{"formula": "Fe2Pt4Pd3", "sg": "No. 12", "xc": "DFT (PBEsol)", "volume [Å^3/atom]": 14.2}
{"formula": "Ti6TlSnC2", "sg": "Fm-3m", "xc": "DFT-LDA", "volume [Å^3/atom]": 14.4}
{"formula": "Sr4Po3S", "sg": "No. 221", "xc": "HSE06 hybrid DFT", "volume [Å^3/atom]": 37.2}
{"formula": "ZrTiPd", "sg": "No. 129", "xc": "PET-OMAD-S (machine-learned potential)", "remark": "doubtful: it relaxed to a cell whose proportions differ from the given one's by over 8%", "volume [Å^3/atom]": 17.4}
{"formula": "VPd2Zn", "sg": "No. 123", "xc": "r2SCAN+D3(BJ)", "volume [Å^3/atom]": 13.7}
{"formula": "Sn2Ge2SeTe3", "sg": "No. 2", "xc": "r2SCAN meta-GGA", "volume [Å^3/atom]": 28.5}
{"formula": "PbZnTe2", "sg": "No. 160", "xc": "rVV10", "volume [Å^3/atom]": 35.8}
{"formula": "InSbSSe2", "sg": "No. 156", "xc": "rVV10", "volume [Å^3/atom]": 26.5}